DFT results

Sr$_{2}$InWO$_{6}$ (P2$_{1}$/c, No. 14) by r²SCAN+U → N$_{V}$ (300 K) 1.6e+20 cm⁻³, splitting between the top valence band and the next same-spin band 0.05 eV, magnitude of the VBM offset between spin channels 2.47 eV
Mg$_{14}$AgSn (P4/mmm, No. 123) by r2SCAN → Mg–Ag nearest-neighbor distance 3.05 Å, minimum Mg–Mg interatomic distance 3.08 Å, Mg–Sn nearest-neighbor distance 3.11 Å
Ti$_{4}$ZnAlO$_{2}$ (P$\bar{6}$m2, No. 187) by r2SCAN → intensity reflection coefficient at 450 nm 50 %, intensity reflection coefficient at 550 nm 54 %, intensity reflection coefficient at 633 nm 57 %, intensity reflection coefficient at 650 nm 58 %
La4Sb2AsP (P2/m) by r²SCAN+rVV10 → K$_{0}$ 65 GPa
HgNbBr$_{6}$ (C2/m, No. 12) by HSE06 → calculated E$_{g}$^dir 2.04 eV
UHICl (R3m) by r²SCAN+rVV10 shifted to the HSE06 gap → refractive index at 589 nm (E ⊥ c) 2.49, refractive index n$_{c}$ at 589 nm 2.20
Li$_{4}$MnCr$_{3}$(PO$_{4}$)$_{4}$ (Pm, No. 6) by r²SCAN+U → m(Mn) 4.22 Bohr magnetons
YbCuGe (P63/mmc) by r2SCAN → resistivity–mean free path product along the worst axis 16.8 ×10⁻¹⁶ Ω m²